Calculated properties

## CaAgYZn (P4mm)
DFT (LDA) results
avg. Fermi velocity v_F: 3.910 10⁵ m/s

## AgInSe2 (R-3m, #166), -0.75% biaxial strain in the (11-20) plane
DFT-PBEsol results
lowest zone-center optical phonon frequency (negative if imaginary): 52.12 cm^-1